Calculated properties

an N-Ga2Al dangling bond near the polar Al0.25Ga0.75N/Si3N4 interfaces (1.0 Å into the Al0.25Ga0.75N from interface 2, the N face, (000-1), of Al0.25Ga0.75N against Si3N4, total charge 0, reaction: N-H + H′2 → N-H′ + HH′) was studied in HISS (remark: one path at one site in one model; an end point may not be fully relaxed; more than one step, with one saddle converged; not checked against measurements), where its saddle-point energy measured from the neutral passivated site and a gas-phase H2 molecule at infinite separation equals 2.49 eV.
Within r2SCAN+rVV10, the reaction [C2H4O]H* + HfCl4 → [C2H4O]HfCl3* + HCl at a full inhibitor layer of ethanol (bound by EtOH → C2H5O* + ½ H2; 4.2 per nm²) on bare Pt(111) (1.67 nm² cell) (remark: not checked against measurements; from a constrained structure, not a true saddle; the reference layer relaxed to a lower form) is found to have an E_TS − E(separated reactants) of -0.46 eV and an activation energy from the adsorbed state of 1.20 eV.
Ru segregated at the Σ9 (221)[1-10] symmetric tilt grain boundary in fcc Cu (one solute atom per 0.77 nm²) was studied in r2SCAN (remark: this method missed its lab check), where its min E_seg vs. substitutional solute in bulk Cu (E_seg < 0: segregation favored) equals 0.02 eV.
Within PBEsol, an extra O atom at an interstitial site in an m-HfO2(010) stack between TiN(001) electrodes that already holds 3.7 more O per nm² (2.0 Å from the electrode's outer plane at interface 2, 9.4×10¹³ per cm²) (remark: one site in one model; not checked against measurements) is found to have a defect formation energy for electrons exchanged with the electrode Fermi level, with respect to O2 molecules of -2.12 eV.
a free-standing (112) slab of tetragonal (P42/nmc) ZrO2 with 16 cation layers (indexed on a 3.6 × 3.6 × 5.2 Å cell, bare) was studied in LDA on r2SCAN+rVV10 geometries (remark: not checked against measurements), where its surface energy (mean of both faces) equals 1.84 J m-2, its ΔE vs. bulk monoclinic (P21/c) equals 319.6 meV per cation, its relative energy of the parent bulk polymorph, referenced to bulk monoclinic P21/c equals 54.7 meV per cation and its size of the vacuum-level shift from one face to the other equals 0.00 eV.
The reaction Zn* + Cl* + Hacac(g) → Zn(acac)* + HCl(g) at a top Zn atom (originally bonded to 4 Cl) on (100) surface of δ-ZnCl2 (1.82 nm² cell) was studied in HSE06-D3(BJ)//r2SCAN+rVV10 (remark: not checked against measurements), where its ΔE of ligand uptake equals 0.45 eV.
the gas-phase dissociative electron attachment e⁻ + MoO2(NEt2) → MoO(NEt2) + O⁻ was studied in ωB97M-V//ωB97X-D3(BJ) (remark: not checked against measurements), where its thermochemical reaction threshold ΔE(0 K) equals 5.02 eV.
a single gas-phase pair of neutral Ge and In atoms (lowest electronic state found, relative to the separate atoms) was studied in scalar-relativistic LDA (remark: not checked against measurements; the basis may hold a barely bound electron too tightly), where its interatomic potential at 0.45 Å equals 3214.5 eV.
Within HSE06 (partly with r2SCAN force constants) + T-matrix and Boltzmann transport, a K-on-Ga substitution (K_Ga) in zinc-blende gallium arsenide (charge -2, K relaxed off the site, no free-carrier scattering, 1e20 defects/cm³) (remark: the same calculation in r2SCAN missed its lab check on dopants that give free carriers; the defect's scattering is probably a little low; from a small supercell, whose images affect the defect strongly; rough, as an atom is too loosely held to be harmonic) is found to have a phonon thermal conductivity at 300 K with mean free paths limited to 20 nm by boundary scattering of 4.85 W/mK, a phonon thermal conductivity at 300 K with mean free paths limited to 100 nm by boundary scattering of 8.12 W/mK and a phonon thermal conductivity at 300 K with mean free paths limited to 1000 nm by boundary scattering of 11.7 W/mK.
Within r2SCAN+rVV10//rev-vdW-DF2, the reaction PF* → F* + P* on Si-terminated tetragonal MoSi2(112) (remark: not checked against measurements; the surface itself rearranges) is found to have a ΔE_rxn (species adsorbed separately) of -2.03 eV.
Within r2SCAN+rVV10, Ru_3/ML-MoS2 (ML = monolayer) (lowest form found, unreacted with the surface) (remark: this method missed its lab check) is found to have an E_b = [n E_adatom/slab − E_cluster/slab − (n − 1) E_slab]/n of 0.83 eV, a formation energy per atom relative to the bulk metal of 3.00 eV and an average energy per atom needed to remove all atoms of the cluster from the surface to vacuum as free atoms of 3.67 eV.
the gas-phase abstraction reaction of NbBr5 with SiH3 to give NbBr4 and SiH3Br was studied in PBE0-D3(BJ)//ωB97X-D3(BJ) (remark: the same calculation in ωB97M-V missed its lab check on transition metals' reaction enthalpies), where its heat of reaction ΔH at 298 K equals -170.4 kJ mol⁻¹.
Within optB88-vdW//rev-vdW-DF2, CN adlayer on the Co/Si-terminated CoSi(100) surface (1.17 nm² cell) (remark: not checked against measurements) is found to have an average formation energy per adsorbate at a coverage of 0.9 nm⁻², relative to gas-phase CH4, NH3 and H2 of 2.19 eV, an average formation energy per adsorbate at a coverage of 5.1 nm⁻², relative to gas-phase CH4, NH3 and H2 of 2.32 eV and an average formation energy per adsorbate at a coverage of 6.8 nm⁻², relative to gas-phase CH4, NH3 and H2 of 2.36 eV.
Within r2SCAN, a regular Si–O bond near the a-SiO2/a-InGaZnO4 interface (model 2) (2.1 Å into the amorphous SiO2 from interface 1, total charge 0, reaction: Si-O + HF → Si-F + H-O) (remark: one path at one site in one model; may include a change elsewhere in the stack; not checked against measurements) is found to have a ΔE‡ (forward) of 1.93 eV, an activation energy of the reverse reaction of 0.80 eV and a reaction energy of 1.13 eV.
One He atom in amorphous SiCN:H dielectric whose H atomic fraction is 39% (represented by Si36N22C28H54) (at one cell's bottleneck, centred 1.88 Å from the nearest atom of the undisturbed glass, closest contact He to H 2.17 Å) was studied in r2SCAN+rVV10 (remark: not checked against measurements; the glass is a bond-switching model), where its permeation activation energy E_P (maximum along the most favorable pathway through the glass, measured from the free gas) equals 0.12 eV, its energy barrier for diffusion along the easiest path through the glass (highest point minus lowest-energy site) equals 0.15 eV and its change in the permeation barrier due to zero-point motion equals 0.03 eV.
gaseous TiCl2(NH3) (name: amminedichlorotitanium) was studied in ωB97X-D3(BJ), where its Ti partial atomic charge (Hirshfeld) equals 0.31 e, its algebraically smallest Hirshfeld charge of an individual chlorine atom equals -0.31 e, its highest q_Hirshfeld among the Cl atoms equals -0.30 e, its Hirshfeld charge on the NH3 ligand equals 0.30 e, its Hirshfeld spin density on Ti equals 1.90 and its minimum Hirshfeld atomic spin population ρ_s(Cl) equals 0.02.
An inhibitor layer of trimethylamine (bound by NMe3 → C3H8N* + ½ H2) on Mo (110), bare (1.54 nm² cell) was studied in r2SCAN+rVV10 (remark: this method missed its lab check on layers' densities and losses; its electronic state is in doubt), where its maximum coverage before sites run out or added molecules gain over 1.1 eV less than the first equals 3.3 molecules per nm².
An In atom (neighbours O at 2.03, 2.07, 2.09, 2.25 and 2.34 Å; nearest metal Ga at 3.22 Å; 5.47 Å from the defect) at an O vacancy holding one H (charge 0; as H on metal; the missing O was bonded to 1 Ga and 2 Zn; nearest metals Ga at 1.7 Å, Zn at 2.1 Å, In at 2.6 Å, Zn at 3.0 Å and Zn at 3.4 Å) in InGaZnO4 in the amorphous state was studied in HSE06 on r2SCAN geometries (remark: not checked against measurements; a learned potential made the glass; this method's Ga and In couplings were 30 to 70% too small in two measured radicals; the isotropic part lacks core polarization; this form is never the stable one in HSE06), where its isotropic hyperfine constant A_iso of ¹¹⁵In equals 127 MHz, its smallest-magnitude principal value of the ¹¹⁵In hyperfine tensor equals 124 MHz, its intermediate-magnitude principal value of the ¹¹⁵In hyperfine tensor equals 124 MHz and its principal ¹¹⁵In hyperfine coupling constant of greatest magnitude equals 133 MHz.
Within PBEsol, wurtzite GaN, 180° domain wall, (11-20) wall plane (the armchair inversion boundary, at +3% biaxial strain across the polar axis) (remark: not checked against measurements) is found to have a domain wall energy of 305.7 mJ/m², a domain-wall motion barrier per unit wall area of 244.8 mJ/m² and a polarization change from one side of the DW to the other of 246.4 μC cm⁻².
F at an interstitial site in amorphous In-Ga-Zn oxide (In:Ga:Zn = 2:1:1 at. ratio) (at a site where it rests at charge -1 as a fluoride ion, with F bonded to In at 2.21 Å, In at 2.25 Å, Fermi level at the conduction band minimum, against ½F2) was studied in r2SCAN (remark: a learned potential made the glass; not checked against measurements; one site in one model; includes a lasting rearrangement of the glass), where its E_form, charge state -1 equals -3.12 eV.
The reaction Si-O + H2O → Si-OH + H-O of one molecule with one Si-O bond in Na2Si2O5 in the amorphous state (at one 1.63 Å bond picked as typical, with the attacked Si bonded to 4 O, and the leaving O to 2 Si and 1 Na at angles of 117° and 122° to the bond) was studied in r2SCAN+rVV10 (remark: a learned potential made the glass), where its theoretical electronic gap of the cell at k = 0 before the gas molecule enters equals 4.05 eV, its theoretical HOMO–LUMO gap of the reactant-complex cell at Γ equals 4.06 eV and its theoretical zone-center band gap of the reacted supercell equals 3.72 eV.
Within optB88-vdW//rev-vdW-DF2, transfer of the CH3C(O)CHC(CH2)O ligand from adsorbed Rh(CH3C(O)CHC(CH2)O) to the Rh(211) surface, giving Rh* and CH3C(O)CHC(CH2)O* (remark: the same calculation in rev-vdW-DF2 missed its lab check; the barrier may be far too high, as the path may not begin at the reactant's lowest pose) is found to have an activation energy (E_a) relative to the adsorbed reactant state of 1.06 eV.
Within r2SCAN+rVV10, a surface Cl atom (bonded to Si; 1.1 Å below the adsorbate-free surface's top heavy atom) beside intact adsorbed 1,3-dimethylimidazol-2-ylidene on Cl-terminated Si(100)-(2×1) (one Cl per dimer atom) (coverage 0.85 per nm²) (remark: a bond of the surface opens) is found to have a chlorine–silicon bond length of 2.45 angstrom.
Within rev-vdW-DF2, SiH4 on bare C54-phase TiSi2(001) (coverage 0.64 per nm², intact) (remark: not checked against measurements; the thin slab distorts; the surface is metastable, as it has a lower form) is found to have an adsorption energy (negative if bound) of -0.95 eV.
An interstitial O atom (O_i) in RuSi (ruthenium monosilicide) (space group Pm-3m, No. 221) (most stable site, O next to 2 Si, O taken from O2 gas) was studied in r2SCAN (remark: not checked against measurements), where its solution energy without ZPE correction equals 1.67 eV and its ZPE-corrected solution energy equals 1.69 eV.
Interstitial Cu in HfO2 (space group Pca21) was studied in r2SCAN with HSE06 band edges (remark: a lower state may be missing; the carriers may be the host's own), where its ZPL energy for electron capture by the +2 charge state equals 4.10 eV, its relaxation energy for electron capture in charge state +2 equals 1.17 eV, its mean energy of the phonons coupled to electron capture by a center of charge +2 equals 65 meV, its lower-bound estimate of the Huang–Rhys parameter S for electron trapping in charge state +2 equals 18.0, its classical barrier height E_b for radiationless electron capture at defect charge +2 equals 1.83 eV and its FWHM at 300 K of the luminescence from electron capture by a centre of charge +2 equals 0.70 eV.
Within PBEsol (partly with r2SCAN force constants) + T-matrix and Boltzmann transport, a F-on-O substitution (F_O) in rutile germanium dioxide (space group P42/mnm, No. 136) (charge +1, no free-carrier scattering, 1e20 defects/cm³, averaged over directions) (remark: the same calculation in r2SCAN missed its lab check on dopants that give free carriers) is found to have a lattice thermal conductivity at 300 K with defect scattering from the mass difference only of 44.8 W/mK.
An interstitial H atom (H_i) in zinc-blende boron phosphide (space group F-43m, No. 216) (charge -1, no free-carrier scattering, 1e20 defects/cm³) was studied in HSE06 (partly with r2SCAN force constants) + T-matrix and Boltzmann transport (remark: the same calculation in r2SCAN missed its lab check on dopants that give free carriers; from a small supercell, whose images affect the defect strongly), where its phonon thermal conductivity at 300 K with mean free paths limited to 20 nm by boundary scattering equals 30.1 W/mK, its phonon thermal conductivity at 300 K with mean free paths limited to 100 nm by boundary scattering equals 76.1 W/mK and its phonon thermal conductivity at 300 K with mean free paths limited to 1000 nm by boundary scattering equals 168 W/mK.
Within PW6B95-D3(BJ)//ωB97X-D3(BJ), the gas-phase ligand exchange Al(CH3CH(CH3)O)(CH3)2 + Si2H6 → AlH(CH3CH(CH3)O)(CH3) + CH3SiH2SiH3 (remark: not checked against measurements) is found to have a heat of reaction ΔH at 298 K of 5.3 kJ mol⁻¹.
The reaction C7H5O2* + H* → PhCOOH at a full inhibitor layer of benzoic acid (bound by PhCOOH + NH2* → C7H5O2* + NH3; 4.3 per nm²) on a-Si3N4 surface bearing 4.3 NH2 groups and 4.3 NH groups per nm² (1.16 nm² cell) was studied in transition-state theory on r2SCAN+rVV10 (remark: this method missed its lab check on layers' densities and losses; its edge-sharing tetrahedra may be unusually reactive; one patch of a glass that a learned potential made; the saddle may be that of another motion; the slab has a lower form), where its Arrhenius activation energy in the forward direction at 250 °C equals 2.51 eV, its logarithmic forward prefactor log10(ν_f/s⁻¹) at 250 °C equals 13.8 and its log10 of the forward reaction rate constant in s⁻¹, T = 250 °C equals -10.4.
the reaction Al(CH3CH(CH2)CH3)3(g) + RuO4(g) → RuAl(s) + 3/2 CH3CH(CH3)CH3(g) + 3/2 CH3C(CH2)CH3(g) + 2 O2(g) was studied in ωB97M-V with measured sublimation enthalpies and rev-vdW-DF2's formation energy of the solid (remark: this method missed its lab check), where its enthalpy of reaction at 298 K equals -0.90 eV.
Randomly distributed Si vacancies in Mo3Si (trimolybdenum silicide) (space group Pm-3n, No. 223) (12.0 per 100 lattice sites, or 48% of the Si sites, atoms at rest, averaged over directions) was studied in r2SCAN + Kubo-Greenwood on PBEsol geometries (remark: not checked against measurements), where its residual (zero-temperature) resistivity equals 88.8 μΩ-cm and its residual resistivity per unit defect concentration equals 7.4 μΩ cm per % of sites.